r2SCAN+rVV10 shifted to the HSE06 gap gives RbInCl2F2 (P4/mmm) a direct-transition absorption onset at α = 1 × 10⁴ cm⁻¹ of 5.44 eV, a calculated energy difference ΔE (absorption onset minus band gap) of 0.55 eV, a direct-transition absorption onset at α = 10 × 10⁴ cm⁻¹ of 6.18 eV, a 589 nm absorption coefficient due to k-conserving transitions of 0.00 per μm and an ideal solar cell efficiency for a 0.5 μm thick absorber with direct absorption only of 0.0 %. r2SCAN shifted to the HSE06 gap predicts that K2Cu3(SeO3)4 (P-1) has a direct-transition absorption onset at α = 1 × 10⁴ cm⁻¹ of 3.63 eV, a calculated energy difference ΔE (absorption onset minus band gap) of 0.04 eV, a direct-transition absorption onset at α = 10 × 10⁴ cm⁻¹ of 3.79 eV, a 589 nm absorption coefficient due to k-conserving transitions of 0.00 per μm and an ideal solar cell efficiency for a 0.5 μm thick absorber with direct absorption only of 0.6 %. r2SCAN shifted to the HSE06 gap predicts that RbInO2 (R-3m) has a direct-transition absorption onset at α = 1 × 10⁴ cm⁻¹ of 3.91 eV, a calculated energy difference ΔE (absorption onset minus band gap) of 0.29 eV, a direct-transition absorption onset at α = 10 × 10⁴ cm⁻¹ of 4.64 eV, a 589 nm absorption coefficient due to k-conserving transitions of 0.00 per μm and an ideal solar cell efficiency for a 0.5 μm thick absorber with direct absorption only of 0.1 %. r2SCAN shifted to the HSE06 gap gives Ge5F12 (P2_1/c) a direct-transition absorption onset at α = 1 × 10⁴ cm⁻¹ of 5.89 eV, a calculated energy difference ΔE (absorption onset minus band gap) of 0.06 eV, a direct-transition absorption onset at α = 10 × 10⁴ cm⁻¹ of 5.98 eV, a 589 nm absorption coefficient due to k-conserving transitions of 0.00 per μm and an ideal solar cell efficiency for a 0.5 μm thick absorber with direct absorption only of 0.0 %. r2SCAN+rVV10 shifted to the HSE06 gap gives C15H21Br3 (R3) a direct-transition absorption onset at α = 1 × 10⁴ cm⁻¹ of 4.52 eV, a calculated energy difference ΔE (absorption onset minus band gap) of 0.04 eV, a direct-transition absorption onset at α = 10 × 10⁴ cm⁻¹ of 4.53 eV, a 589 nm absorption coefficient due to k-conserving transitions of 0.00 per μm and an ideal solar cell efficiency for a 0.5 μm thick absorber with direct absorption only of 0.0 %. r2SCAN+rVV10 shifted to the HSE06 gap predicts that K6HBr3Cl2 (C2/m) has a direct-transition absorption onset at α = 1 × 10⁴ cm⁻¹ of 5.18 eV, a calculated energy difference ΔE (absorption onset minus band gap) of 0.15 eV, a direct-transition absorption onset at α = 10 × 10⁴ cm⁻¹ of 5.33 eV, a 589 nm absorption coefficient due to k-conserving transitions of 0.00 per μm and an ideal solar cell efficiency for a 0.5 μm thick absorber with direct absorption only of 0.0 %. r2SCAN+U shifted to the HSE06 gap gives CaNiCoF6 (P4_2nm) a direct-transition absorption onset at α = 1 × 10⁴ cm⁻¹ of 6.37 eV, a calculated energy difference ΔE (absorption onset minus band gap) of 1.10 eV, a direct-transition absorption onset at α = 10 × 10⁴ cm⁻¹ of 6.46 eV, a 589 nm absorption coefficient due to k-conserving transitions of 0.00 per μm and an ideal solar cell efficiency for a 0.5 μm thick absorber with direct absorption only of 0.0 %. r2SCAN shifted to the HSE06 gap gives Ca2GdRuO6 (Pc) a direct-transition absorption onset at α = 1 × 10⁴ cm⁻¹ of 2.99 eV, a calculated energy difference ΔE (absorption onset minus band gap) of 0.25 eV, a direct-transition absorption onset at α = 10 × 10⁴ cm⁻¹ of 3.07 eV, a 589 nm absorption coefficient due to k-conserving transitions of 0.00 per μm and an ideal solar cell efficiency for a 0.5 μm thick absorber with direct absorption only of 4.3 %.